(100)-oriented K₅AuCl₄ surface [C2/m], 12.9 Å film by HSE12s+SOC → calculated band gap 2.82 eV
HfSe₃ [P2₁/m], substitutional Pb on the Se site (site 2 of 3), 1 in 24 by HSE06 → calculated gap between filled and empty levels 0.000 eV
ZrNi₅Pt₃ [Imm2] by SevenNet-0 (machine-learned potential) → shear modulus (Hill average) 56.22 GPa, Young's modulus (Hill average) 155.0 GPa, highest zone-centre vibration of the computed cell 217.7 cm⁻¹, energy of mixing from ZrPt8 and ZrNi8 in the I4/mmm structure -48.99 meV/atom, Poisson's ratio (Hill average) 0.379, longitudinal speed of sound in a polycrystal 4.690 km/s
In₃Ga₃AsSb₅ [Cm], neutral interstitial In, 36-atom cell by r2SCAN → largest shift of a host atom 0.280 Å
HfSn₂S₃Se₃, two-dimensional crystal by HSE06 → lattice constant a 3.733 Å, lattice constant b 19.50 Å, height between the outermost atoms 3.093 Å
Ta₆C₅N [Amm2] by vdW-DF-C09 → density of states within about 0.4 eV of the Fermi level 0.486 states/eV per atom
(100)-oriented Rh₂AsBi surface [P2₁/c], 7.6 Å film by MVS → density of states within about 0.2 eV of the Fermi level 0.635 states/eV per atom
(100)-oriented YFeCrSi₂ surface [I4̄m2], 5.8 Å film by PBEsol → mean distance to the nearest neighbour 2.418 Å, distance between the film's outermost nuclei 3.990 Å, shortest distance between two atoms 2.235 Å
Y4CNO2 [I4/mmm], neutral Y vacancy (next to 1 C, 1 N and 4 O), 32-atom cell, from the pure elements by PET-MAD-S 1.6 (machine-learned potential) → formation energy 2.16 eV
TiTa₂Nb₅ [I4/mmm], substitutional vanadium on the Ti site, 1 in 4 by r2SCAN → density of states within about 0.4 eV of the Fermi level 1.448 states/eV per atom
BaRhPdSb₂, (100) thin film, about 9 Å thick (on the ordered crystal's own axes), with Ir for the outermost Rh by mBEEF → density of states within about 0.2 eV of the Fermi level 0.664 states/eV per atom
TaMoSSe₃ [P3m1], substitutional P on the S site (next to 3 Mo), 1 in 6 by r2SCAN+D3(BJ) → lattice constant a 3.352 Å, lattice constant c 25.40 Å, mean distance from the doped site to its 3 nearest neighbours 2.418 Å, change in volume per atom -0.117 %
ScHfZr₆ [Amm2], neutral Sc monovacancy, 32-atom cell by r2SCAN → density of states within about 0.4 eV of the Fermi level 0.966 states/eV per atom
VMn₅Ga₄ [P4/mmm] by PBEsol → formation energy -0.14 eV/atom
Pd7Sn [Fm-3m], Al substituting for Sn, 1 in 4 by r2SCAN → lattice constant a 7.886 Å, mean distance from the doped site to its 12 nearest neighbours 2.739 Å, change in volume per atom -1.253 %
Sr2MnS2F2 [P-4m2], In substituting for Mn, 1 in 4 by optB88-vdW (remark: doubtful: the moment doesn't fit the electron count, so bands are partly filled on this k-mesh) → net spin moment of the cell 4.24 μB, largest spin moment on one atom 4.125 μB
ScTl5S4 [C2/m] by HSE06 → electron effective mass 0.35 m_e
MnWO₄ [Cmcm], neutral interstitial W, 36-atom cell by PBEsol (remark: not the ground state) → net spin moment of the cell 28 μB, largest spin moment on one atom 4.106 μB
Nb3Ru4Al [P4/mmm], (110) surface, 4.3 Å film by PBEsol → density of states within about 0.2 eV of the Fermi level 0.850 states/eV per atom
(101̄0)-oriented La₂Pd₆Al surface [P3̄m1], 19.8 Å film by PBEsol → work function 3.39 eV
InGa7TeSe7 [P1] by GW (G₀W₀@r2SCAN) → calculated widest gap near the Fermi level 1.727 eV, calculated gap between filled and empty levels 1.727 eV
Cd₃Se₂Te [Fdd2] by HSE06 → calculated smallest direct gap 1.387 eV
Mg4Zr4PdAu3In4 [P-43m] by PET-OMat-S (machine-learned potential) → volume 20.4 Å³/atom
LiMnSb [P4/nmm], neutral H in an interstitial position, 24-atom cell by HSE06 → calculated widest gap near the Fermi level 0.560 eV, calculated gap between filled and empty levels 0.560 eV, net spin moment of the cell 1 μB, largest spin moment on one atom 4.516 μB
(100)-oriented Cs₂TcBr₄I₂ surface [I4/mmm], 7.8 Å film by r2SCAN+SOC (remark: doubtful: it includes the strain energy of another functional's geometry) → surface energy 0.11 J/m2
(010)-oriented Ni₃Cu₇ surface [C2/m], 3.5 Å film by r2SCAN+rVV10 (remark: doubtful: it includes the strain energy of another functional's geometry) → surface energy 2.29 J/m2
Mn₄AlC₂As [P6̄m2], substitutional Si on the C site, 1 in 8 by MS0 → density of states within about 0.4 eV of the Fermi level 0.410 states/eV per atom, spin polarisation near the Fermi level -18.39 %, net spin moment of the cell 30.53 μB, largest spin moment on one atom 2.380 μB
(110)-oriented MoIr₃Al₂ surface [P4/mmm], 4.1 Å film by r2SCAN+SOC (remark: doubtful) → density of states within about 0.2 eV of the Fermi level 0.859 states/eV per atom
Ta4AlGe [P4/mcc], Ti substituting for Ta, 1 in 16 by LDA (remark: doubtful: it includes the strain energy of another functional's geometry) → substitution energy -0.43 eV
Zr3Ir2RhAl3 [P-62m], (10-10) surface, 12.2 Å film by r2SCAN+SOC (remark: doubtful: it includes the strain energy of another functional's geometry) → surface energy 2.23 J/m2
(0001)-oriented Ba₃CrN₃ surface [P6₃/m], 13.5 Å film by PBEsol → calculated band gap 0.00 eV
Ba₂AgIn₂ [C2/m] by HISS → density of states within about 0.4 eV of the Fermi level 0.446 states/eV per atom